We ran MACE-MPA-0 (machine-learned potential) on orthorhombic ordered Zr0.5Ti0.5Si (Pmm2, #25) and found that its lowest q = 0 optical phonon frequency ν_opt (minus sign if imaginary) is 138.8 cm⁻¹.
When CuAgCl2 (P-4m2) (at 2 GPa) is calculated with MACE-MPA-0 (machine-learned potential) (remark: doubtful: it relaxed to a cell whose proportions differ from the given one's by over 8%), the lowest q = 0 optical phonon frequency ν_opt (minus sign if imaginary) is 26.87 cm⁻¹.
When Al2AsP (R3m) is calculated with PBEsol+D3(BJ), the lowest q = 0 optical phonon frequency ν_opt (minus sign if imaginary) is 80.80 cm⁻¹.
We ran PBEsol on tetragonal ordered Hf0.5Ti0.5C (P4/mmm, #123) and found that its lowest q = 0 optical phonon frequency ν_opt (minus sign if imaginary) is 226.7 cm⁻¹.
When BaFCl (P4/nmm) is calculated with optB88-vdW, the lowest q = 0 optical phonon frequency ν_opt (minus sign if imaginary) is 80.90 cm⁻¹.
We ran r2SCAN on trigonal intermetallic MgAl2 (P-3m1, #164) and found that its lowest q = 0 optical phonon frequency ν_opt (minus sign if imaginary) is 135.0 cm⁻¹.
When cubic RbBiO3 (rubidium bismuth oxide) (Pm-3m, #221) is calculated with PBEsol, the lowest q = 0 optical phonon frequency ν_opt (minus sign if imaginary) is 106.1 cm⁻¹.
We ran MACE-MPA-0 (machine-learned potential) on a two-dimensional (2D) nanosheet of MnBr2 (manganese bromide) (both in-plane lattice constants changed by +1.5%) and found that its lowest q = 0 optical phonon frequency ν_opt (minus sign if imaginary) is 69.79 cm⁻¹.
We ran MACE-MPA-0 (machine-learned potential) on monoclinic HfGe3Si2N8 (Pm, #6) and found that its lowest q = 0 optical phonon frequency ν_opt (minus sign if imaginary) is 62.98 cm⁻¹.
When orthorhombic TaVCSn (Pmm2, #25) is calculated with PET-MAD-S 1.6 (machine-learned potential), the lowest q = 0 optical phonon frequency ν_opt (minus sign if imaginary) is -87.57 cm⁻¹.
We ran PBEsol on cubic TiSiO4 (F-43m, #216) and found that its lowest q = 0 optical phonon frequency ν_opt (minus sign if imaginary) is 19.06 cm⁻¹, its average ε_∞ is 2.597, its mean long-wavelength refractive index is 1.612 and its signed birefringence (n_ε − n_ω) is 0.000.
When hexagonal PtSSe (P-6m2, #187) is calculated with PBE+D3(BJ), the lowest q = 0 optical phonon frequency ν_opt (minus sign if imaginary) is -208.2 cm⁻¹.
We ran PET-OMAD-S (machine-learned potential) on orthorhombic NbW3Si4 (niobium tungsten silicide) (Pmm2, #25) and found that its lowest q = 0 optical phonon frequency ν_opt (minus sign if imaginary) is 96.61 cm⁻¹.
We ran PET-OMAD-S (machine-learned potential) on tetragonal CaAu2ZrSe4 (calcium gold zirconium selenide) (I-4m2, #119) and found that its lowest q = 0 optical phonon frequency ν_opt (minus sign if imaginary) is -81.29 cm⁻¹.
We ran PBEsol on ScTlS2 (P63/mmc) and found that its lowest q = 0 optical phonon frequency ν_opt (minus sign if imaginary) is 35.07 cm⁻¹, its average ε_∞ is 9.388 and its mean long-wavelength refractive index is 3.064.
We ran PBEsol+D3(BJ) on beta-GaSe (P6_3/mmc, #194) and found that its lowest q = 0 optical phonon frequency ν_opt (minus sign if imaginary) is 26.50 cm⁻¹.
We ran LDA on CuAu-ordered InGaSb2 (P-4m2) (+1% biaxial strain in the (001) plane, other dimensions held) and found that its lowest q = 0 optical phonon frequency ν_opt (minus sign if imaginary) is 45.40 cm⁻¹.
We ran MACE-MPA-0 (machine-learned potential) on cubic Li5BiO (lithium bismuth oxide) (F-43m, #216) and found that its lowest q = 0 optical phonon frequency ν_opt (minus sign if imaginary) is 72.12 cm⁻¹.
We ran spline MEAM (force field) on omega-phase Ti (-0.5% [11-20] uniaxial strain) and found that its lowest q = 0 optical phonon frequency ν_opt (minus sign if imaginary) is 132.7 cm⁻¹.
When monoclinic La4PdCuO8 (lanthanum palladium copper oxide) (C2/m, #12) is calculated with MACE-MPA-0 (machine-learned potential), the lowest q = 0 optical phonon frequency ν_opt (minus sign if imaginary) is -186.4 cm⁻¹.
We ran SevenNet-0 (machine-learned potential) on rhombohedral ordered CoGe0.625Si0.375 (R3, #146) and found that its lowest q = 0 optical phonon frequency ν_opt (minus sign if imaginary) is 95.85 cm⁻¹.
We ran PBE on MgSiN2 (R3m) and found that its lowest q = 0 optical phonon frequency ν_opt (minus sign if imaginary) is 203.7 cm⁻¹ and its average ε_∞ is 4.811.
When 2H-GaS is calculated with PET-MAD-S 1.6+D3(BJ) (machine-learned potential), the lowest q = 0 optical phonon frequency ν_opt (minus sign if imaginary) is 23.82 cm⁻¹.
When CuAu-ordered GaAlAs2 (P-4m2) is calculated with PBE, the lowest q = 0 optical phonon frequency ν_opt (minus sign if imaginary) is 86.28 cm⁻¹.